* ZrGeC2 (P3m1): DFT-HSE06 calculated lowest direct band-gap energy E_dir 1.966 eV, hole effective mass (harmonic mean over directions) 1.061 m0
* K2Sn2TeSe5 (P1): DFT-r2SCAN calculated lowest direct band-gap energy E_dir 1.449 eV
* Mg4ZnO5 (R-3m), +0.8% biaxial strain in the (0001) plane: DFT-HSE06 calculated lowest direct band-gap energy E_dir 5.239 eV
* Pb4SnS4Se (R3m): DFT-HSE06 calculated lowest direct band-gap energy E_dir 0.576 eV